## second transition state in the aqueous cleavage of the Si-N bond of Si(CH2SiH3)(OH)2-NHSiH3 (a cluster model of SiCN) by acid hydrolysis with H3O⁺, 3 further explicit waters, etchant at 1 mol/L, associative path; at this point: Si-N breaks and H transfer
B3LYP-D4/C-PCM results
length of the Si–N bond to the leaving group: 2.149 Å
magnitude of the imaginary frequency ν‡: 492 cm^-1